Computed values

HSE predicts that the (110) surface of TaNb2Mn3 (space group P4/mmm) (4.3 Å film) (remark: doubtful: it includes the strain energy of another functional's geometry) has a γ_surf of 1.7 J/m².
EAM (force field) gives a (110)-oriented surface of orthorhombic WTi (space group Cmme) (3.9 Å thick film) a γ_surf of 2.2 J/m².